Compound  Symmetry  System  Theory  Remark  Result
wurtzite ZnO  P63mc  Ag on Zn's site next to N on O's site, charge 0, spin 1, about C1 symmetry, nucleus: Zn with 3 O at 1.95 to 1.98 Å and 1 N at 1.97 Å, 1.97 Å from the atom with the most spin  HSE06 hybrid DFT  the ground state is unsure  ⁶⁷Zn electric quadrupole coupling e²qQ/h 5.61 MHz; nuclear quadrupole coupling asymmetry η 0.46; net unpaired spin inside the atomic Voronoi polyhedron 0.023 electrons; atomic s spin population ρ$_{s}$ (PAW sphere) -0.006 electrons; spin-up minus spin-down p occupation in the atom's PAW sphere -0.002 electrons; d contribution to the site's PAW-sphere spin magnetisation 0.029 electrons
C  Fd$\bar{3}$m  substitutional Zn dopant ($\mathrm{Zn_{C}}$), charge 0, spin 1, about C2v symmetry, nucleus: Zn with 4 C at 1.78 to 1.84 Å, part of the defect, 1.84 Å from the atom with the most spin  r2SCAN on HSE06 geometries  -  ⁶⁷Zn electric quadrupole coupling e²qQ/h -72.9 MHz; net unpaired spin inside the atomic Voronoi polyhedron 0.243 electrons
monoclinic Ga$_{2}$O$_{3}$  -  defect pair of an interstitial Li atom and a Zn-for-Ga substitution ($\mathrm{Li_{i}}$–$\mathrm{Zn_{Ga}}$), charge +1, spin 1/2, on the Ga site with 4 O at a mean 1.84 Å, about C1 symmetry, nucleus: Zn with 4 O at 1.85 to 2.02 Å and 1 Li at 2.27 Å, part of the defect, 1.92 Å from the atom with the most spin  PBEsol on HSE06 geometries  -  ⁶⁷Zn electric quadrupole coupling e²qQ/h -26.1 MHz; net unpaired spin inside the atomic Voronoi polyhedron 0.011 electrons
InGaZnO4  P2/m  Sn on Ga's site next to Zn on Ga's site, Ga and Zn ordered in rows, charge +1, spin 1/2, about C1 symmetry, nucleus: Zn with 4 O at 1.95 to 2.11 Å, part of the defect, 2.11 Å from the atom with the most spin  r2SCAN on HSE06 geometries  -  ⁶⁷Zn electric quadrupole coupling e²qQ/h 18.3 MHz; net unpaired spin inside the atomic Voronoi polyhedron 0.002 electrons